Simulation summary

α-AlF3(01-12) at its sixfold site, ligand transfer F* + SiHCl(CH3)2 → Cl* + SiHF(CH3)2, which hands Cl to a top Al atom (originally bonded to 6 F), 1.92 nm² cell
functional: r2SCAN+rVV10
d(Cl–Al) of the new bond in the product: 2.14 Å